Calculated properties

SG4 run on hexagonal Sr2Pt3Zn6 (10-10) surface [P-62m], 6.7 Å film (remark: doubtful: it includes the strain energy of another functional's geometry) finished: surface energy σ = 0.98 J m-2
TASK run on monoclinic Ba2Zn2PAsO [Cm] finished: theoretical widest gap in the density of states around EF = 1.795 eV, theoretical energy gap between occupied and unoccupied states = 1.795 eV
HSE run on MgSnGe2O6 [C2/c], (001) surface, 5.4 Å film finished: theoretical band gap = 4.62 eV
GGA-PBEsol run on RuIr2Co2 [P-3m1] finished: magnetization M = 0.65 μB/atom
HSE run on hexagonal Hf2Cr3Si [P63/mmc] finished: DOS within ~0.4 eV of EF = 0.643 states/eV per atom
GGA-PBEsol run on tetragonal LiRaAgAs2 [I-4m2], Pb-on-As substitution (Pb_As), 1 in 10 finished: substitution energy = 0.95 eV
r²SCAN run on tetragonal RuIn2 [P4/mmm] finished: DOS within ~0.4 eV of EF = 0.445 states/eV per atom
r²SCAN run on orthorhombic Cu3AsTe4 (010) surface [Pmn21], 14.3 Å film finished: DOS within ~0.2 eV of EF = 0.506 states/eV per atom
HSE run on monoclinic Pb5CdS6 [C2/m] finished: theoretical smallest valence-to-conduction band gap at the same k-point = 1.417 eV
DD-RSH-CAM run on tetragonal ScSbO4 [I41md] finished: theoretical widest gap in the density of states around EF = 4.067 eV, theoretical energy gap between occupied and unoccupied states = 4.067 eV
r²SCAN run on ScSb3Se4Te2, Cd-on-Sb substitution (Cd_Sb) (site 3 of 3) in a sheet, 1 in 6 finished: theoretical widest gap in the density of states around EF = 1.274 eV, theoretical energy gap between occupied and unoccupied states = 0.000 eV
r²SCAN+D3(BJ) run on monoclinic ordered Sn0.75Ge0.25SSe0.5Te0.5 [Cm] finished: avg. distance from Ge to its 6 NNs = 2.791 Å, avg. distance from Sn to its 6 NNs = 2.695 Å
HSE run on orthorhombic TiRh5 (100) surface [Cmmm], 3.8 Å film finished: DOS within ~0.2 eV of EF = 1.022 states/eV per atom
GGA-PBEsol run on cubic TaFeRhZn (110) surface [F-43m], 4.2 Å film finished: magnetization M = 0.24 μB/atom
GGA-PBEsol run on hexagonal Hf3Rh3Ni2B [P-62m], neutral Hf-on-Rh antisite (Hf_Rh), 27-atom cell, from the pure elements finished: energy of formation = 2.00 eV
HSE run on monoclinic Zr2Ta3Si4 [P21/c] finished: formation energy from the elements = -0.93 eV atom⁻¹
PET-OMat-S (machine-learned potential) run on tetragonal V5W4Cr (110) surface [P4/mmm], 6.4 Å film finished: surface energy σ = 2.87 J m-2
HISS run on Pt3NiO8, ultrathin sheet finished: electron affinity (EA) = 6.50 eV
MACE-MPA-0 (machine-learned potential) run on Cr2GaC MAX phase, Pb-on-Ga substitution (Pb_Ga), 1 in 8 finished: substitution energy = 1.91 eV
HSE run on monoclinic Sn2Zr3Se8 (110) surface [C2/m], 13.3 Å film finished: ionization potential (IP) = 5.59 eV
GGA-PBEsol run on tetragonal BaAuPb6 [P4/mmm] finished: DOS within ~0.4 eV of EF = 0.413 states/eV per atom
LDA run on cubic CuSnBi [F-43m], Sb-on-Sn substitution (Sb_Sn), 1 in 8 (remark: doubtful: it includes the strain energy of another functional's geometry) finished: substitution energy = 0.23 eV
HSE run on orthorhombic Na4TlI5 (010) surface [Immm], 13.2 Å film finished: electron affinity (EA) = 1.89 eV
HSE run on trigonal PbRuTeO6 (11-20) surface [P312], 5.3 Å film finished: electron affinity (EA) = 4.99 eV